We ran PET-OMat-S (machine-learned potential) on neutral V_Mn in Ir3Mn (I4/mmm) (supercell size: 32 atoms, chemical potential limit: Mn-rich) and found that its defect formation energy is 2.36 eV.
When a neutral Pd vacancy in Zr3Pd2Zn7 (C2/m) (36-atom cell, from the pure elements) is calculated with r²SCAN+rVV10+SOC (remark: doubtful: it includes the strain energy of another functional's geometry), the defect formation energy is 1.91 eV.
We ran r²SCAN+SOC on neutral V_La (next to 2 Ge and 1 In) in InLa4Ge (P21/m) (24-atom supercell, referenced to the pure elements) (remark: doubtful: it includes the strain energy of another functional's geometry) and found that its defect formation energy is 0.67 eV.
We ran rMS-RPBEl on a neutral La-on-Y antisite in Mg5LaY2 (I4/mmm) (40-atom cell, from the pure elements) (remark: doubtful: it includes the strain energy of another functional's geometry) and found that its defect formation energy is 0.12 eV.
We ran r²SCAN-L on a neutral Ba vacancy (site 1 of 2) in Ba3Fe2SnO9 (P4/mmm) (30-atom cell, from the pure elements) (remark: doubtful: it includes the strain energy of another functional's geometry) and found that its defect formation energy is 8.29 eV.
We ran SOGGA11 on neutral V_O in Cu7YO12 (Im-3) (40-atom supercell, referenced to the pure elements) (remark: doubtful: it includes the strain energy of another functional's geometry) and found that its defect formation energy is 0.07 eV.
When neutral V_Sc (6-fold site) in Ni4Sc3Ge4 (Immm) (33-atom supercell, referenced to the pure elements) is calculated with PET-OMat-S (machine-learned potential), the defect formation energy is 3.01 eV.
We ran HSE06 on neutral V_Zn in ZnIr2Hf (Fm-3m) (32-atom supercell, referenced to the pure elements) (remark: doubtful: it includes the strain energy of another functional's geometry) and found that its defect formation energy is 2.84 eV.